## hydroxylated anatase TiO2 (001) facet with 4.7 singly coordinated OH groups per nm², surface Ti atom (bonded to 5 O, and to O of the adsorbate; 1.6 Å below the adsorbate-free surface's top heavy atom; Ti-O 1.85 to 2.04 Å, Ti-adsorbate O 2.01 Å) beside the adsorbed product of the step OH* + MeSO3H → O3SMe* + H2O, 0.78 nm⁻² coverage
PBEsol ΔSCF on r2SCAN+rVV10 geometries results
remark: its lab check passed, but had no case like this; the real surface's full reconstruction is left out; its calibration, in a metal, may not carry over; the product may have lower forms; less sure for a transition metal in a compound
Ti 2p3/2 binding energy (referenced to the vacuum level of the adsorbate-free surface, calibrated to one measured line): 463.16 eV